DFT results

When V_{Mg}^{×} in ordered MgSe0.75S0.25 (P-43m, cubic) is calculated with r²SCAN+rVV10, the change of the net moment by a vacancy is 2 μB.